Calculated properties

* F6InNaSr (P312, no. 149), 10 GPa: GGA-PBEsol lowest zone-center optical phonon frequency (negative if imaginary) -90.96 cm-1, average high-frequency dielectric constant 2.245, zero-frequency electronic refractive index (directional average) 1.498, signed birefringence (nε − nω) -0.026